| Crystal | System | Method | Remark | Result |
|---|---|---|---|---|
| 4H-SiC (space group P6₃mc) with 0.781% of the C atoms replaced by As (3.8×10²⁰ cm⁻³) | periodic array of neutral dopants, site beside 4 Si (hexagonal), at the undoped r2SCAN lattice, a competing form, moved to the site beside 4 Si (quasi-cubic), site symmetry 3m | r²SCAN | not checked against measurements | energy relative to the preferred form with site symmetry 3m 0.01 eV; mean nearest-neighbor distance of As 2.198 Å; shortest nearest-neighbor distance of As 2.197 Å; longest nearest-neighbor distance of As 2.202 Å; displacement of As from the lattice site 0.03 Å |
| 4H polytype of SiC (P6₃mc) with boron substituted for 2.08% of its carbon atoms (1.0×10²¹ dopants per cm³) | periodic array of neutral dopants, site beside 4 Si (quasi-cubic), at the undoped r2SCAN lattice, a competing form, moved to the site beside 4 Si (hexagonal), site symmetry 3m | r²SCAN | not checked against measurements | energy relative to the preferred form with site symmetry 3m 0.06 eV; mean nearest-neighbor distance of B 1.930 Å; shortest nearest-neighbor distance of B 1.926 Å; longest nearest-neighbor distance of B 1.931 Å; displacement of B from the lattice site 0.01 Å; magnetic moment per dopant 0.61 μB |